Simulation summary

Within DFT-PBEsol, Ge substituting for Si in LaMo2Si2C (P4/mmm) (1 in 8) is found to have a density of states within about 0.4 eV of the Fermi level of 0.513 states/eV per atom. ZrRhGa (Amm2) was studied in HSEsol, where its density of states within about 0.4 eV of the Fermi level equals 0.487 states/eV per atom. Within DFT-PBEsol, neutral Zn on the Mg site (Zn<sub>Mg</sub>) (site 1 of 3) in ordered Mg<sub>0.875</sub>Zn<sub>0.125</sub> (P-6m2) (supercell size: 48 atoms) (remark: doubtful) is found to have a density of states within about 0.4 eV of the Fermi level of 0.337 states/eV per atom. Within DFT (r2SCAN), neutral Au on the Bi site (Au<sub>Bi</sub>) in CaAuBi (R-3m) (supercell size: 24 atoms) is found to have a density of states within about 0.4 eV of the Fermi level of 0.173 states/eV per atom. V<sub>8</sub>Ga<sub>4</sub>BC<sub>3</sub> (R3m) was studied in DFT (r2SCAN), where its density of states within about 0.4 eV of the Fermi level equals 0.510 states/eV per atom and its energy of mixing from V2GaC and V2GaB in the R3m structure equals -6.119 meV/atom. Within DFT (LDA), Cl substituting for Se in YScSe2 (R-3m) (1 in 14) is found to have a density of states within about 0.4 eV of the Fermi level of 0.583 states/eV per atom. A Te atom occupying a Se lattice site (Te<sub>Se</sub>) (site 1 of 2) in Y<sub>8</sub>C<sub>3</sub>NSe<sub>4</sub> (R-3m) (site fraction 1/8) was studied in DFT (r2SCAN), where its density of states within about 0.4 eV of the Fermi level equals 0.172 states/eV per atom. Within DFT-PBEsol, Ca<sub>8</sub>Pt<sub>5</sub>Au (I-4) is found to have a density of states within about 0.4 eV of the Fermi level of 0.385 states/eV per atom. Within DFT (r2SCAN), a neutral Cu-site vacancy (V<sub>Cu</sub>) in Y<sub>2</sub>Ni<sub>4</sub>CuP<sub>3</sub> (P-4m2) (supercell size: 40 atoms) is found to have a density of states within about 0.4 eV of the Fermi level of 0.493 states/eV per atom. A neutral N-site vacancy (V<sub>N</sub>) (site 3 of 4) in ordered Zr<sub>1.25</sub>Ti<sub>0.75</sub>N (Pmm2) (supercell size: 36 atoms) was studied in DFT-PBEsol, where its density of states within about 0.4 eV of the Fermi level equals 0.633 states/eV per atom. Neutral Rh on the Au site (Rh<sub>Au</sub>) (5-fold site) in La<sub>2</sub>RhAu<sub>3</sub>Zn<sub>4</sub> (P-4m2) (supercell size: 30 atoms) was studied in DFT-PBEsol, where its density of states within about 0.4 eV of the Fermi level equals 0.576 states/eV per atom. NbW<sub>3</sub>Al<sub>2</sub>N<sub>6</sub> (P1) was studied in r2SCAN+SOC, where its density of states within about 0.4 eV of the Fermi level equals 0.373 states/eV per atom. An Ir atom occupying a Ge lattice site (Ir<sub>Ge</sub>) in hexagonal Mn<sub>3</sub>Ge (P6<sub>3</sub>/mmc) (site fraction 1/6) was studied in DFT (r2SCAN), where its density of states within about 0.4 eV of the Fermi level equals 0.745 states/eV per atom, its spin polarisation near the Fermi level equals -30.46 %, its net spin moment of the cell equals 63.73 μB and its largest spin moment on one atom equals 3.672 μB. Within hybrid DFT (HSE06), a neutral native Al interstitial (Al<sub>i</sub>) in AgAl<sub>5</sub> (P3m1) (supercell size: 48 atoms) is found to have a density of states within about 0.4 eV of the Fermi level of 0.328 states/eV per atom. Within DFT-PBEsol, ordered Ti<sub>0.5</sub>Hf<sub>0.5</sub>Pd<sub>3</sub> (P4/mmm) is found to have a density of states within about 0.4 eV of the Fermi level of 0.726 states/eV per atom. A Nb atom occupying a Zr lattice site (Nb<sub>Zr</sub>) (next to 2 C and 4 N) in HfZrCN (P4mm) (site fraction 1/12) was studied in DFT-PBEsol, where its density of states within about 0.4 eV of the Fermi level equals 0.239 states/eV per atom. Within SOGGA, a neutral Cu-site vacancy (V<sub>Cu</sub>) in Mo<sub>3</sub>Ir<sub>2</sub>Cu<sub>3</sub> (R32) (supercell size: 32 atoms) is found to have a density of states within about 0.4 eV of the Fermi level of 0.700 states/eV per atom. A Nb atom occupying a Zr lattice site (Nb<sub>Zr</sub>) (12-fold site) in Zr<sub>6</sub>SiSb<sub>2</sub> (P31m) (site fraction 1/18) was studied in hybrid DFT (HSE06), where its density of states within about 0.4 eV of the Fermi level equals 0.500 states/eV per atom. Y<sub>3</sub>RhIn<sub>2</sub>Al<sub>3</sub> (P31m) was studied in DFT-PBEsol, where its density of states within about 0.4 eV of the Fermi level equals 0.445 states/eV per atom. Within DFT (r2SCAN), Ru<sub>2</sub>Co<sub>3</sub>Al<sub>5</sub> (P4/mmm) is found to have a density of states within about 0.4 eV of the Fermi level of 0.449 states/eV per atom. Within rVV10, Ag<sub>2</sub>CuAl<sub>2</sub> (Fmmm) is found to have a density of states within about 0.4 eV of the Fermi level of 0.356 states/eV per atom. Pt<sub>2</sub>Ge (I4/mmm) was studied in hybrid DFT (HSE06), where its density of states within about 0.4 eV of the Fermi level equals 0.227 states/eV per atom. Within BEEF-vdW, Sc<sub>7</sub>MoN<sub>8</sub> (Fmmm) (closely spaced impurity pair) is found to have a density of states within about 0.4 eV of the Fermi level of 0.130 states/eV per atom. Within optB88-vdW, PtTa<sub>2</sub>Se<sub>6</sub> (C2/m) is found to have a density of states within about 0.4 eV of the Fermi level of 0.175 states/eV per atom. Within hybrid DFT (HSE06), a neutral Sc-site vacancy (V<sub>Sc</sub>) in Mg<sub>4</sub>ScZn<sub>5</sub> (P4/mmm) (supercell size: 40 atoms) is found to have a density of states within about 0.4 eV of the Fermi level of 0.291 states/eV per atom. Nb<sub>8</sub>Al (Fmmm) was studied in r2SCAN+SOC, where its density of states within about 0.4 eV of the Fermi level equals 1.019 states/eV per atom. A neutral Pd vacancy in ScPd2Ni (P4/mmm) (32-atom cell) was studied in DFT (r2SCAN), where its density of states within about 0.4 eV of the Fermi level equals 0.660 states/eV per atom, its spin polarisation near the Fermi level equals -41.84 %, its net spin moment of the cell equals 2.614 μB and its largest spin moment on one atom equals 0.448 μB. TaNiSi (P-62m) was studied in hybrid DFT (HSE06), where its density of states within about 0.4 eV of the Fermi level equals 0.438 states/eV per atom. Within r2SCAN+D3(BJ)-ATM, a neutral In-on-Te antisite (site 1 of 3) in In3Ga2Te5 (C2/m) (30-atom cell) is found to have a density of states within about 0.4 eV of the Fermi level of 0.331 states/eV per atom. Within DFT-PBEsol, As substituting for Si in CaRh2GaSi (I4mm) (1 in 5) is found to have a density of states within about 0.4 eV of the Fermi level of 0.388 states/eV per atom. A Cu atom occupying a Mg lattice site (Cu<sub>Mg</sub>) (site 1 of 4) in Ca<sub>3</sub>Mg<sub>8</sub>La (R3m) (site fraction 1/32) was studied in HISS, where its density of states within about 0.4 eV of the Fermi level equals 0.576 states/eV per atom. Au<sub>3</sub>Ga<sub>2</sub>Al (Pmmn) was studied in DFT-PBEsol, where its density of states within about 0.4 eV of the Fermi level equals 0.288 states/eV per atom.